MgZnO2 (Pmc21) with H replacing 3.12% of the O atoms, i.e. 1.3×10²¹ H atoms per cm³ (ordered alloy, periodic array of neutral dopants, site beside 2 Mg and 2 Zn, at the undoped r2SCAN lattice, site symmetry m, no spin-orbit coupling) was studied in TASK on r2SCAN geometries (remark: not checked against measurements; another form is close in energy, and other methods may prefer it; the mass is rough, as the band is strongly mixed), where its band velocity relative to the undoped band's (corrected for the array's band folding, at the Fermi surface) equals 0.72.
GaP (F-43m) with Si on 3.12% of the Ga sites (7.7×10²⁰ cm⁻³) (periodic array of neutral dopants, at the undoped r2SCAN lattice, no spin-orbit coupling) was studied in LAK on r2SCAN geometries (remark: not checked against measurements), where its band velocity relative to the undoped band's (corrected for the array's band folding, at the Fermi surface) equals 0.94, its spectral weight kept by the unfolded band (at the Fermi surface) equals 79 %, its share of the band on Si (at the Fermi surface) equals 5.7 % and its share of the band on the replaced atom before doping (at the Fermi surface) equals 1.9 %.
2H-stacked MoTe2 (P63/mmc) in which rhenium substitutes for 3.12% of the molybdenum atoms (impurity density 4.1×10²⁰ cm⁻³) (no SOC, bulk layered, periodic neutral dopants at the undoped r2SCAN+rVV10 lattice constants, mm2 site) was studied in r2SCAN on r2SCAN+rVV10 geometries (remark: not checked against measurements; another form is close in energy, and other methods may prefer it), where its band velocity relative to the undoped band's (corrected for the array's band folding, conduction band, at the level that one electron per dopant would reach) equals 0.97, its spectral weight kept by the unfolded band (conduction band, at the level that one electron per dopant would reach) equals 88 %, its share of the band on Re (conduction band, at the level that one electron per dopant would reach) equals 4.1 % and its share of the band on the replaced atom before doping (conduction band, at the level that one electron per dopant would reach) equals 2.3 %.
Within r²SCAN, In2O3:Se (Ia-3, [Se] = 9.5×10²⁰ cm⁻³, 2.08% of O sites) (periodic dopants in the neutral charge state, lattice vectors of the r2SCAN-relaxed undoped host, spin-orbit effects omitted) (remark: not checked against measurements) is found to have a band velocity relative to the undoped band's (corrected for the array's band folding, conduction band, at the level that one electron per dopant would reach) of 1, a spectral weight kept by the unfolded band (conduction band, at the level that one electron per dopant would reach) of 96 %, a share of the band on Se (conduction band, at the level that one electron per dopant would reach) of 1.5 % and a share of the band on the replaced atom before doping (conduction band, at the level that one electron per dopant would reach) of 0.9 %.